Calculated properties

Task: estimate the r²SCAN+rVV10 result for the Ag(001)/PbTiO3(001)/SrRuO3(001) capacitor, listed top to bottom, with SrO-ended SrRuO3 and tetragonal P4mm PbTiO3, in short circuit (17 cation planes thick, ending in TiO2, cubic perovskite SrRuO3 and fcc Ag strained to fit the film, abrupt single-domain model, polarized away from the top interface, at the interface that the polarization points toward) (remark: not checked against measurements; the top electrode is strained by up to 5.0%).
Answer: surface density of contacts between the film's Ti and the electrode's Sr 26.6 per nm², smallest interatomic separation between film-side Ti and electrode-side Sr 3.44 Å, average Ti–Sr contact length (Ti in the film, Sr in the electrode) 3.44 Å, surface density of contacts between the film's Pb and the electrode's Sr 6.6 per nm², smallest interatomic separation between film-side Pb and electrode-side Sr 3.99 Å and average Pb–Sr contact length (Pb in the film, Sr in the electrode) 3.99 Å